DFT results

ordered Hf0.5Zr0.5O2 (space group No. 7), Sc at the Hf position adjacent to an O monovacancy, polar orthorhombic phase, Hf and Zr in alternate (001) planes, charge +1, on the O site with 2 Hf at 2.04 to 2.13 Å and 1 Zr at 2.17 Å by r2SCAN (remark: such values missed their lab check) => O 1s EB(defective) − EB(pristine) in the initial-state picture for an atom 3.8 Å from the defect centre 0.16 eV, O 1s EB(defective) − EB(pristine) in the initial-state picture for an atom 4.9 Å from the defect centre 0.36 eV, O 1s binding energy shift from the defect-free crystal in the initial-state approximation, for one atom 5.0 Å from the defect centre (lower value of 2 site types at this distance) 0.27 eV, O 1s BE shift vs. defect-free bulk in the initial-state approximation (single atom 5.0 Å from the defect centre, higher-valued of 2 environments at this distance) 0.39 eV